Computed values

With LAK on r2SCAN geometries, we obtain for an O atom (bonded to 4 In; 3.28 Å from the defect) at an O vacancy holding one H (charge -1; as H on metal; the missing O was bonded to 3 In and 1 Zn; nearest metals In at 1.9 Å, Zn at 2.2 Å, In at 2.3 Å, In at 2.5 Å and Ga at 3.2 Å) in amorphous indium gallium zinc oxide with an atomic ratio of In:Ga:Zn = 4:1:1 (remark: such values missed their lab check; a learned potential made the glass; it may ionize in a larger cell; metals trap two of the electrons, and in HSE06 such forms are almost never as stable as charge +1) a ¹⁷O QCC (C_Q) of 2.42 MHz.

Calculations on Cd-doped Ge (Fd-3m, 3.12 at.% substitutional Cd, 1.4×10²¹ cm⁻³) (neutral dopants in a periodic supercell, undoped r2SCAN lattice parameters, without SOC, CBM taken at L) with r²SCAN (remark: not checked against measurements) yield a doping-induced energy shift of the bottom level of the split CB edge manifold of 0.079 eV, a fraction of conduction-band-edge spectral weight in the lowest of the split levels of 71 %, an energy shift on doping of the second-lowest component of the split conduction band minimum of 0.471 eV and a fraction of conduction-band-edge spectral weight in the second lowest of the split levels of 15 %.

Calculations on a single zirconium adatom on the clean tantalum-terminated (0001) surface of θ-TaN with transition-state theory on rev-vdW-DF2 (remark: the same calculation in r2SCAN+rVV10 missed its lab check on barriers) yield a hopping rate per path in the easiest direction at 25 °C of 9.7e+08 s⁻¹, a hopping rate per path in the easiest direction at 100 °C of 4.5e+09 s⁻¹, a hopping rate per path in the easiest direction at 250 °C of 2.6e+10 s⁻¹ and a hopping rate per path in the easiest direction at 400 °C of 6.9e+10 s⁻¹.

With HSE06-D3(BJ)//r2SCAN+rVV10 with a ωB97M-V cluster correction, we obtain for the etch step (*Si)(*SiH)2Si• + Br2(g) → (*Si)(*SiH)2SiBr + Br(g) (the dangling bond taking Br from Br2) on Si(110), with one H on each top Si atom (1.25 nm² cell) (remark: not checked against measurements) an energy required to desorb the volatile reaction product of 0.32 eV.

Calculations on the reaction Si-O + HBr → Si-Br + H-O of one molecule with one Si-O bond in amorphous MgSiO3 (at one 1.64 Å bond picked for a low transition state, with the attacked Si bonded to 4 O, and the leaving O to 1 Si and 2 Mg at angles of 116° and 134° to the bond) with PBE0-D3(BJ) on r2SCAN+rVV10 geometries (remark: the same calculation in r2SCAN+rVV10 missed its lab check on reaction energies; a learned potential made the glass; other bonds change too; the search is unsure in glasses with a metal) yield a reaction energy relative to the gas-phase molecule and the pristine glass (negative = exothermic) of 0.69 eV.

Calculations on a Zn atom (bonded to 4 O; 2.18 Å from the defect) at an O vacancy (charge +2; the missing O was bonded to 1 In, 1 Ga and 2 Zn; nearest metals Zn at 2.2 Å, Ga at 2.3 Å, Zn at 2.4 Å, In at 2.6 Å and Zn at 3.4 Å) in amorphous indium gallium zinc oxide with an atomic ratio of In:Ga:Zn = 2:1:3 with LAK on r2SCAN geometries (remark: such values missed their lab check; a learned potential made the glass) yield a ⁶⁷Zn quadrupole coupling constant (C_Q) of 22.0 MHz.

With RPBE on rescaled r2SCAN geometries, we obtain for a F interstitial defect in tetragonal Ta$_{4}$N$_{3}$ (space group No. 139) (p(F$_{2}$) = 1 bar, compound formation neglected) (remark: not checked against measurements) a common logarithm of the equilibrium F-to-host atom ratio in solid solution at 100 °C of -11.8, a common logarithm of the equilibrium F-to-host atom ratio in solid solution at 400 °C of -8.5 and a common logarithm of the equilibrium F-to-host atom ratio in solid solution at 800 °C of -6.9.

With r2SCAN molecular dynamics, we obtain for one impact of a neutral 25 eV Ar atom on cristobalite (α) SiO$_{2}$(101) holding 4.9 OCH$_{3}$ per nm² (incident along the surface normal, path 2.00 Å from H at 1.9 Å above the top and 1.51 Å from H at 0.6 Å above the top, substrate at 0 K, depths relative to the highest host atom, positive downward) (remark: the total energy wasn't well conserved; one trajectory, not a mean) a ΔPE at 1.2 fs of -0.01 eV, a ΔPE at 7.1 fs of 0.03 eV, a ΔPE at 13 fs of 0.27 eV, a ΔPE at 19 fs of 0.82 eV, a ΔPE at 25 fs of 1.68 eV and a ΔPE at 31.1 fs of 2.56 eV.

With HSE06 on r2SCAN geometries, we obtain for an O atom (bonded to 2 In and 1 Zn; to 2 In and 2 Zn without the defect; 3.11 Å from the defect) at an O vacancy (charge +2; the missing O was bonded to 3 In; nearest metals In at 2.3 Å, In at 2.3 Å, In at 2.4 Å, Zn at 3.1 Å and In at 3.6 Å) in amorphous InZnO_x (In/Zn = 2/1) (remark: such values missed their lab check; a learned potential made the glass) a ¹⁷O QCC (C_Q) of 3.81 MHz.

Calculations on the planar-constrained layered hexagonal phase of Al$_{0.67}$Sc$_{0.33}$N with 2.08% of the cations replaced by Hf and 2.08% of the anions by C (unstressed, disorder represented by a single Al$_{31}$Sc$_{16}$HfCN$_{47}$ quasirandom cell) with r²SCAN (remark: not checked against measurements) yield an a of 3.445 Å and a lattice constant c of 4.311 Å.

With r2SCAN+rVV10, we obtain for wurtzite AlN alloyed with Ca and Sn at 25% and 25% of the cation sites, respectively (unstressed, one Al$_{24}$Ca$_{12}$Sn$_{12}$N$_{48}$ SQS, uniform polarity inversion across the flat-layer hexagonal state) an average displacement of the anions with respect to the cations of 1.185 Å and an average dynamical charge per anion along the switching path of -3.01 e.

With harmonic transition-state theory on rev-vdW-DF2, we obtain for the elementary step SiH$_{3}$CH$_{3}$* → SiH$_{2}$CH$_{3}$* + H* on NiSi(111) (Ni/Si termination) precovered with 1.9 ethylcyclopentadienyl (EtCp) per nm² (1.54 nm² of surface per periodic cell) (remark: this method missed its lab check on clean surfaces' barriers; any barrier to entering the layer is left out; no saddle was found on the path) a log10(s$_{r}$) at 300 °C, with s$_{r}$ the reactive sticking coefficient without blocking by the layer of -0.3.